Within PET-MAD-S 1.6+D3(BJ) (machine-learned potential), RaMgPH [P3m1] (+1% biaxial strain in the (0001) plane, other dimensions held) (remark: without LO-TO splitting) is found to have a highest-frequency Γ mode without LO–TO splitting of 1033 cm-1.